amorphous InGaZnO4 with a low mass density of 4.75 g cm⁻³, O atom (neighbours Ga at 1.85 Å (which has 5 O), Zn at 1.88 Å (4 O), In at 2.09 Å (5 O); 2.77 Å from the defect) at an O vacancy holding one H (charge -1; as H on metal; the missing O was bonded to 2 In and 1 Ga; nearest metals Ga at 1.9 Å, In at 2.0 Å, In at 2.2 Å, Zn at 3.3 Å and Zn at 3.4 Å)
functional: r²SCAN
remark: not checked against measurements; a learned potential made the glass; the structure isn't a minimum in HSE06; metals trap two of the electrons, and in HSE06 such forms are almost never as stable as charge +1; without the cell's charged background, about 0.2 eV higher per unit of positive charge; with the core hole its sign may differ
initial-state contribution to the O 1s binding energy shift from the average over O atoms in the defect-free film: -0.67 eV
O 1s BE shift (initial state only, same atom, defective minus pristine): -1.28 eV

baddeleyite-type HfO2, interstitial Mo (Mo_{i}), charge -3, spin 1/2, about C1 symmetry, nucleus: Hf with 7 O at 2.10 to 2.28 Å and 1 Mo at 2.55 Å, 2.55 Å from the atom with the most spin
functional: r²SCAN on HSE06 geometries
remark: hardly checked against measurements for such a metal; this charge is never the stable one; the orbital term is left out, and may be large; the isotropic part lacks core polarization
¹⁷⁷Hf Fermi contact hyperfine interaction: 38.2 MHz
axial hyperfine constant b of hafnium-177 with A∥ = a + 2b: 5.65 MHz

amorphous SiO2 with 4.1 OH groups/nm², C atom (in a molecule with no bond to the surface; bonded to H, 2 C and Ru; one of 5 alike) of intact adsorbed (2,4-dimethylpentadienyl)(ethylcyclopentadienyl)ruthenium, coverage 0.69 per nm²
functional: PBEsol ΔSCF on r²SCAN+rVV10 geometries
remark: not checked against measurements; one small patch, and a learned potential made the glass; the surface is metastable, as it has a lower form
core-level C 1s binding-energy shift (relative to C bonded to H, 2 C and Ru in gaseous Ru(EtCp)(dmpd), 1.43, 1.43 and 2.22 Å from its heavy neighbours): 0.05 eV

O-precovered Ru(0001) (0.25 ML, hcp sites, 2×2), surface Ru atom (bonded to H and 9 Ru, and to B of the adsorbate; 1.2 Å below the adsorbate-free surface's top heavy atom) beside intact adsorbed BH3, coverage 0.99 per nm²
functional: r²SCAN on r²SCAN+rVV10 geometries
remark: at best metastable, as a reacted form is lower
Bader effective charge of ruthenium in the ground state: 0.07 e
net Bader charge of the core-ionized ruthenium atom, core-hole charge included: -0.25 e

α-Al2O3 (space group R-3c), C on Al's site next to interstitial O, charge -3, C1 symmetry, local vibrational mode: the 3rd highest of 3
functional: r²SCAN
fractional contribution to the kinetic energy of the mode from one oxygen atom located 1.27 Å from the defect carbon: 0.39
fraction of the mode's kinetic energy localized on the defect's O atom: 0.33
fraction of the mode's kinetic energy localized on the defect's C atom: 0.14
fractional contribution to the kinetic energy of the mode from one aluminum atom located 1.86 Å from the defect carbon: 0.07
polar angle θ of the displacement relative to c (defect O): 30 °

the aqueous cleavage of the Ge-Ge bond of GeH(GeH3)F-GeH3 (a cluster model of germanium) by HF2⁻, 3 further explicit waters, etchant at 1 mol/L, associative path
functional: ωB97M-V/SMD//B3LYP-D4
remark: this method missed its lab check; no saddle was found, so a constrained structure stands in for it
electronic energy of transition state 1 (germanium–fluorine bond formation) referenced to the infinitely separated reactants: -12.4 kJ mol⁻¹
second-transition-state electronic energy ΔE measured from the isolated reactants (Ge–Ge bond scission): 77.7 kJ mol⁻¹

initially clean Si(100)-p(2×2) (asymmetric dimers) with 1.7 HCl/nm² added, recoil ejection of Cl from the surface, kick along the outward normal to the Cl atom, which has 1 Cl-Si bond to the surface and is outermost, 1.18 nm² cell at 0 K, one trajectory after a recoil of 5.04 eV
functional: r²SCAN molecular dynamics
atomic-sphere magnetic moment of the Cl at t = 10.16 fs: 0.00 Bohr magnetons
atomic-sphere magnetic moment of the Cl at t = 22.47 fs: 0.00 Bohr magnetons
atomic-sphere magnetic moment of the Cl at t = 35.67 fs: 0.00 Bohr magnetons
atomic-sphere magnetic moment of the Cl at t = 55.47 fs: 0.32 Bohr magnetons
atomic-sphere magnetic moment of the Cl at t = 77.47 fs: 0.41 Bohr magnetons

an O vacancy near the interface of amorphous HfO2 on monolayer WS2, 1.1 Å into the amorphous HfO2 from interface 1, total charge +2, reaction: H in the O vacancy + H on a nearby anion → the vacancy + H2
functional: HSE06+D3(BJ) + transition-state theory with a kT/h prefactor
remark: one path at one site in one model; may include a change elsewhere in the stack; not checked against measurements
log10 of the ZPE-corrected reverse rate constant in s⁻¹ at 125 °C: -1.9
log10 of the ZPE-corrected reverse rate constant in s⁻¹ at 400 °C: 4.4

TaN (space group P-6m2, No. 187), bound B–vacancy pair, with the vacancy on the N site,, B next to 6 Ta
functional: r²SCAN
Bader charge on B: -1.32 e
boron atomic volume V from Bader partitioning: 10.0 Å3

β-Si3N4 (space group P6_3/m, No. 176), Mn-on-Si substitution (Mn_{Si})
functional: HSE
nearest-neighbour distance d_NN of Mn (neighbour: N), charge +1: 1.73 angstrom
displacement of Mn from the lattice site in charge state +1: 0.05 angstrom
nearest-neighbour distance d_NN of Mn (neighbour: N), charge 0: 1.80 angstrom
displacement of Mn from the lattice site in charge state 0: 0.07 angstrom
nearest-neighbour distance d_NN of Mn (neighbour: N), charge -1: 1.84 angstrom
displacement of Mn from the lattice site in charge state -1: 0.04 angstrom

Ge, As_{i} diffusion, path: the lowest for long-range travel, charge +1
functional: HSE
remark: a rival form or path lies close; the same calculation in r2SCAN missed its lab check
volume of migration, defined as +∂E_m/∂p: -2.8 Å3
minimum ∂E_m/∂ε_biax over orientations, (001) plane, tensile strain positive: -30 meV/%
dE_m/dε for in-plane biaxial strain, (001) plane (ε > 0 in tension, max. over orientations): 82 meV/%
lowest (signed) strain coefficient of the migration energy among orientations, under uniaxial tension along [110]: -62 meV/%
max. dE_m/dε over orientations (uniaxial stress ∥ [110], tensile ε > 0): 62 meV/%

AlI/Mo(321)
functional: RPBE//rev-vdW-DF2
remark: the same calculation in rev-vdW-DF2 missed its lab check
adsorption energy (negative values indicate binding): -3.41 eV
formation energy referenced to solid Al and gas-phase HI and H2: -3.00 eV

monoclinic ZrO2 (space group P2_1/c, No. 14), Ti-on-Zr substitution (Ti_{Zr}), charge +1, spin 1/2, about C1 symmetry, nucleus: O with 3 Zr at 2.16 to 2.24 Å and 1 Ti at 2.29 Å, 2.85 Å from the atom with the most spin
functional: PBEsol on HSE06 geometries
remark: a lower, rearranged state exists
Fermi contact hyperfine coupling a_iso of ¹⁷O: -0.98 MHz
¹⁷O dipolar hyperfine coupling T (A∥ = a_iso + 2T): -2.99 MHz
¹⁷O nuclear quadrupole coupling e²Qq/h: -1.49 MHz
Voronoi atomic spin population ρ: 0.017 electrons

alpha-quartz GeO2 (space group P3121), B on Ge's site, charge 0, spin 1/2, about C1 symmetry, nucleus: O with 2 Ge at 1.74 to 1.75 Å, 2.89 Å from the atom with the most spin
functional: PBEsol on HSE06 geometries
Fermi contact hyperfine coupling a_iso of ¹⁷O: -9.03 MHz
¹⁷O dipolar hyperfine coupling T (A∥ = a_iso + 2T): -5.02 MHz
¹⁷O nuclear quadrupole coupling e²Qq/h: -7.16 MHz
Voronoi atomic spin population ρ: 0.030 electrons

a-InZnO (In:Zn = 1:1), O atom (neighbours In at 2.08 Å (which has 5 O), In at 2.11 Å (5 O), In at 2.28 Å (6 O), In at 2.49 Å (6 O)), defect-free, quenched sample 1
functional: LAK ΔSCF on r²SCAN geometries
remark: not checked against measurements; a learned potential made the glass
ΔBE(O 1s) relative to the O mean in the defect-free film: 0.07 eV

initially bare Cu(111), then modified (added F: 1.5 per nm²), recoil ejection of Cu from the surface, kick along the outward normal to the Cu atom, which has 9 Cu-Cu and 1 Cu-F bonds to the surface and lies 1.40 Å below the highest atom, 0.66 nm² cell at 0 K
functional: r²SCAN molecular dynamics
remark: not checked against measurements
outward kinetic energy of escaped copper (estimated, 6.02 eV recoil): 0.34 eV
outward kinetic energy of escaped copper (estimated, 6.715 eV recoil): 1.10 eV

gas-phase reaction Ni(allyl)(hfac) → Ni(hfac) + allyl, hfac: hexafluoroacetylacetonato
functional: ωB97M-V//PBE0-D3(BJ) in PySCF
remark: not checked against measurements; unsure, as CCSD(T) disagrees
bond strength as the dissociation enthalpy at T = 298 K: 224.6 kJ mol⁻¹

clean (100) surface of TiN, reaction [CH3O]* + Mo(PhEt)2 → [CH3O]Mo(PhEt)* + PhEt (Mo(PhEt)2 = bis(ethylbenzene)molybdenum) at a full inhibitor layer of trimethoxy(propyl)silane (bound by Si(nPr)(OMe)3 → SiC5H13O2* + CH3O*; 1.7 per nm²), 1.78 nm² cell, gas at 10 Pa
functional: transition-state theory on optB88-vdW//r²SCAN+rVV10
remark: not checked against measurements; no saddle was found; the products lie above the transition state; with estimated vibrations
log10 of the reactive sticking probability at 250 °C: -14.6

outward diffusion of N at the Al/Ni-terminated NiAl(110) surface, 1.4 N atoms/nm², from its most stable site 2.15 to 4.3 Å deep to that up to 2.15 Å deep
functional: r²SCAN+rVV10 on rescaled rev-vdW-DF2 geometries
remark: not checked against measurements
overall ΔE‡ (no ZPE correction): 0.51 eV

(2×1) phase of H-covered Si(001), reaction C (second layer) + Si (top layer) → C (top layer) + Si (second layer) (direct exchange between the top two layers; the two bonded atoms swap places directly, with no adatom or vacancy to help), 2.36 nm² cell
functional: rev-vdW-DF2//r²SCAN+rVV10
remark: not checked against measurements
net energy change on reaction, ΔE: -0.38 eV

gaseous SiH3(OEt), name: ethoxysilane
functional: CCSD(T)//ωB97X-D3(BJ)
remark: not checked against measurements
vertical ionization potential: 10.69 eV
IE_ad: 10.06 eV